First-principles data

| Crystal | Symmetry | Theory | E_surf [J m-2] |
|---|---|---|---|
| TiW3(221) slab | #225 | r²SCAN | 3.29 |